Simulation summary

compound & lab value & theory & lattice constant a [Å] & lattice constant c [Å] \\
\hline
TiP-type CMo & a = 2.932, c = 10.97 Å (γ', TiAs type, 298 K) & SCAN & 3.009 & 10.592 \\